Simulation summary

[SevenNet-0 (machine-learned potential)] trigonal KAg3ZnC6N6 (#149): C44 = 4.37 GPa, VRH Poisson's ratio = 0.406, longitudinal wave velocity of the polycrystalline aggregate = 3.402 km/s, transverse wave speed cT in a polycrystalline solid = 1.350 km/s, ΘD (elastic) = 167.3 K
[MACE-MPA-0 (machine-learned potential)] tetragonal La3Co2O7 (#139): C44 = 60.95 GPa, VRH Poisson's ratio = 0.320, longitudinal wave velocity of the polycrystalline aggregate = 5.409 km/s, transverse wave speed cT in a polycrystalline solid = 2.786 km/s, ΘD (elastic) = 396.3 K
[SevenNet-l3i5 (machine-learned potential)] tetragonal Cd4MnPd5 (#123) (remark: not the ground state): C44 = 43.57 GPa, VRH Poisson's ratio = 0.386, longitudinal wave velocity of the polycrystalline aggregate = 3.824 km/s, transverse wave speed cT in a polycrystalline solid = 1.646 km/s, ΘD (elastic) = 214.6 K
[EAM (force field)] tetragonal Fe2CoPt2Ni (#99): C44 = 96.39 GPa, VRH Poisson's ratio = 0.373, longitudinal wave velocity of the polycrystalline aggregate = 4.269 km/s, transverse wave speed cT in a polycrystalline solid = 1.921 km/s, ΘD (elastic) = 280.3 K
[SevenNet-l3i5 (machine-learned potential)] rhombohedral BaB2GeO6 (#148): C44 = 32.07 GPa, VRH Poisson's ratio = 0.308, longitudinal wave velocity of the polycrystalline aggregate = 6.266 km/s, transverse wave speed cT in a polycrystalline solid = 3.299 km/s, ΘD (elastic) = 477.9 K
[MACE-MPA-0 (machine-learned potential)] trigonal ZrNb2SiC4 (#156): C44 = 37.00 GPa, VRH Poisson's ratio = 0.385, longitudinal wave velocity of the polycrystalline aggregate = 6.316 km/s, transverse wave speed cT in a polycrystalline solid = 2.735 km/s, ΘD (elastic) = 384.1 K
[PET-OMat-S (machine-learned potential)] tetragonal WCo4Ga3 (#123): C44 = 125.8 GPa, VRH Poisson's ratio = 0.303, longitudinal wave velocity of the polycrystalline aggregate = 5.422 km/s, transverse wave speed cT in a polycrystalline solid = 2.884 km/s, ΘD (elastic) = 416.4 K
[SevenNet-l3i5 (machine-learned potential)] tetragonal TiFeN (#129): C44 = 94.59 GPa, VRH Poisson's ratio = 0.258, longitudinal wave velocity of the polycrystalline aggregate = 7.364 km/s, transverse wave speed cT in a polycrystalline solid = 4.206 km/s, ΘD (elastic) = 634.1 K
[PET-OMat-S (machine-learned potential)] Zr3Co2In3 (P-62m): C44 = 63.73 GPa, VRH Poisson's ratio = 0.285, longitudinal wave velocity of the polycrystalline aggregate = 4.814 km/s, transverse wave speed cT in a polycrystalline solid = 2.639 km/s, ΘD (elastic) = 327.7 K
[PET-OMat-S (machine-learned potential)] tetragonal Au4Bi3Sb (#139): C44 = 4.05 GPa, VRH Poisson's ratio = 0.405
[SevenNet-l3i5 (machine-learned potential)] rhombohedral Mn6Si (#166): C44 = 56.90 GPa, VRH Poisson's ratio = 0.338, longitudinal wave velocity of the polycrystalline aggregate = 6.185 km/s, transverse wave speed cT in a polycrystalline solid = 3.062 km/s, ΘD (elastic) = 458.1 K
[PET-OMat-S (machine-learned potential)] rhombohedral LaPt4AuGa2 (#166): C44 = 31.90 GPa, VRH Poisson's ratio = 0.387, longitudinal wave velocity of the polycrystalline aggregate = 3.393 km/s, transverse wave speed cT in a polycrystalline solid = 1.457 km/s, ΘD (elastic) = 183.9 K
[r²SCAN] CrTlF6 (R-3), on the lattice of MoTlF6 (remark: doubtful): C44 = 48.48 GPa, VRH Poisson's ratio = 0.169, longitudinal wave velocity of the polycrystalline aggregate = 4.340 km/s, transverse wave speed cT in a polycrystalline solid = 2.739 km/s, ΘD (elastic) = 342.8 K
[MACE-MPA-0 (machine-learned potential)] tetragonal La2P (#139): C44 = 30.58 GPa, VRH Poisson's ratio = 0.268, longitudinal wave velocity of the polycrystalline aggregate = 4.154 km/s, transverse wave speed cT in a polycrystalline solid = 2.337 km/s, ΘD (elastic) = 258.7 K
[PET-OMat-S (machine-learned potential)] CoNi3 (I4/mmm): C44 = 134.9 GPa, VRH Poisson's ratio = 0.284, longitudinal wave velocity of the polycrystalline aggregate = 5.955 km/s, transverse wave speed cT in a polycrystalline solid = 3.271 km/s, ΘD (elastic) = 491.5 K
[PET-OMat-S+D3(BJ) (machine-learned potential)] rhombohedral CdMgSeTe (#160): C44 = 11.08 GPa, VRH Poisson's ratio = 0.362, longitudinal wave velocity of the polycrystalline aggregate = 3.571 km/s, transverse wave speed cT in a polycrystalline solid = 1.658 km/s, ΘD (elastic) = 178.4 K